formula & space group & system & functional & result \\
\hline
Sn5GeSi3C & Cm & - & DFT-r2SCAN & mean atomic volume 24.9 Å³ per atom \\
D022 vanadium trialuminide & - & ε_[100] = +0.8%, uniaxial & DFT (LDA) & mean atomic volume 14.1 Å³ per atom \\
Sn$_{2}$Ir$_{2}$Mg & P$\bar{3}$m1, No. 164 & -1.5% equibiaxial strain in (11$\bar{2}$0) & PET-OMat-S (machine-learned potential) & energy difference ΔE with respect to the unstrained lattice 6.133 meV per atom; avg. in-plane stress (+ = tension) -3.436 GPa \\
CdHg4Zn3S8 & P3m1 & - & DFT-r2SCAN & a-axis length 4.019 Å; lattice parameter c 26.79 Å; volumetric mass density 6.059 g/cm³; mean nearest-neighbor separation 2.444 Å \\